Calculated properties

Al1 Mg1 Ni1 Pt1 (F$\bar{4}$3m, cubic) by SevenNet-0 (machine-learned potential) => isotropic shear modulus μ (Hill approximation) 21.77 GPa, VRH-averaged elastic modulus E 62.09 GPa, elastic stiffness coefficient c$_{11}$ 147.9 GPa, elastic stiffness coefficient c$_{12}$ 135.8 GPa, elastic stiffness coefficient c$_{44}$ 47.41 GPa, Hill-averaged Poisson ratio 0.426